First-principles data

formula  space group  method  a-axis lattice constant [angstrom]  cell length c [angstrom]
SnSi2Ge3  I-4m2  PBEsol  4.053  17.22
tetragonal Cd₄S₂TeSe  #121  PBEsol  6.068  12.09